First-principles data

compound, symmetry, case, theory, longest F bond length in the first coordination shell [Å], ΔV/V [%]
C₁₀H₄F₂O₂S, Pnma, 6 GPa, HSE06+D3, 1.346, -20.43
C₁₈H₁₀F₆, P1̄, 6 GPa, HSE06+D3, 1.343, -20.68